DFT results

chalcopyrite CdSnP2 (I-42d) was studied in the relaxation of a second structure type (r2SCAN+rVV10), where its DFT Eg(α-NaFeO2 type) − Eg(original phase) equals -0.81 eV and its volume difference of the α-NaFeO2-type polymorph relative to the original structure equals -19.3 %.